DFT results

c-Si, substitutional Ta atom (TaSi), charge 0, spin 1/2, about D2d symmetry, nucleus: Ta with 4 Si at 2.51 Å, part of the defect and with the most spin by r2SCAN on HSE06 geometries => net spin on the atom (in its Voronoi cell) 0.658 electrons
gas-phase reaction Ir(MeCp)(chd) + H2O → Ir(OH)(chd) + MeCpH, chd: 1,3-cyclohexadiene by transition-state theory on r2SCAN-D4//PBE0-D3(BJ) (remark: not checked against measurements; the saddle lies below the separated products; the barrier from the reactants' complex may be much higher) => log10 of the rate per molecule in s⁻¹ under 100 Pa of the co-reactant (200 °C) -11.6, log10 of the rate per molecule in s⁻¹ under 100 Pa of the co-reactant (300 °C) -9.2, log10 of the rate per molecule in s⁻¹ under 100 Pa of the co-reactant (400 °C) -7.5
Cu substituting for Ru at the metastable form of the coincidence interface of RuAl(110) with O-terminated α-quartz SiO2(0001), one solute atom per 1.26 nm², matched at 10:6 surface cells, rotated by 0°, SiO2 strained by 1.1% and -1% by r2SCAN (remark: this method missed its lab check; an idealized interface, with no sites tried inside the SiO2; the partner has distorted; the clean interface may be only metastable; the fracture surfaces are metastable; the host has moments that may be an artifact; the interface was relaxed in a higher electronic state; the conductor would break within itself first; the bare oxygen-rich face may have a lower form) => Rice-Wang change in the work of separation per solute atom (negative if embrittling) (solute on the RuAl fracture surface) 0.50 eV, change in the work of separation per area (solute on the RuAl fracture surface) 0.06 J/m²
amorphous HfSiO4 network, reaction Si-O + H2O → Si-OH + H-O of one molecule with one Si-O bond, for one 1.59 Å Si–O bond chosen for a low-energy transition state, attacked Si bonded to 4 O, leaving O bonded to 1 Si and 1 Hf with a bond angle of 117° by r2SCAN on r2SCAN+rVV10 geometries (remark: barely checked against measurements; a learned potential made the glass; other bonds change too; probably about 0.2 eV too low, to judge by coupled cluster on molecules; the search is unsure in glasses with a metal; includes the molecule's move from another atom, where it may react more easily; the attacked bond doesn't fully break) => activation barrier (from the molecule's lowest state beside the bond) 1.36 eV
HCOOH* dissociation to CHOH* + O* on CO/Ru(0001) with 5.9 CO species/nm², simulation cell of 1.02 nm² in the surface plane by harmonic transition-state theory on r2SCAN+rVV10//rev-vdW-DF2 (remark: the same calculation in rev-vdW-DF2 missed its lab check on clean surfaces' barriers; an adsorbed state may be short-lived) => log10 of the backward rate constant in s⁻¹ (300 °C, per site at unit coverages) -0.1
a-TiO2 with a surface OH coverage of 4.1 per nm², reaction Ru(tmm)(CO)3 → Ru(tmm)(CO)2* + CO (Ru(tmm)(CO)3 = tricarbonyl(trimethylenemethane)ruthenium) at a full inhibitor layer of (dimethylamino)trimethylsilane (bound by SiMe3(NMe2) + H* → SiC3H9* + C2H7N; 3.4 per nm²), less one molecule per cell,, at a gas pressure of 10 Pa, in a 1.46 nm² simulation cell by transition-state theory on r2SCAN+rVV10 (remark: not checked against measurements; one patch of a glass that a learned potential made; with estimated vibrations) => log10 of the prefactor of the reaction from the adsorbed state in s⁻¹ (250 °C) 12.7, log10 of the rate constant of the reaction from the adsorbed state in s⁻¹ (250 °C) -3.4
the gas-phase dissociative ionization e⁻ + CrOCl2 → CrCl2⁺ + O + 2 e⁻ by PBE0-D3(BJ)//ωB97X-D3(BJ) (remark: not checked against measurements) => thermochemical threshold energy at 0 K 14.12 eV
amorphous InGaZnO4 cooled from the melt at 270 K/ps, O atom (of a hydroxyl; neighbours Ga at 1.95 Å (which has 4 O), In at 2.29 Å (6 O); H at 0.974 Å; 0.97 Å from the defect) at interstitial H (charge -1; as a hydroxyl; nearest metals Ga at 2.4 Å, In at 2.5 Å, Zn at 2.6 Å, In at 2.7 Å and Zn at 2.7 Å) by LAK on r2SCAN geometries (remark: such values missed their lab check; a learned potential made the glass; it may ionize in a larger cell; metals trap two of the electrons, and in HSE06 such forms are almost never as stable as charge +1; includes a lasting rearrangement of the glass) => quadrupole coupling C_Q of ¹⁷O -6.17 MHz, field-gradient asymmetry η 0.53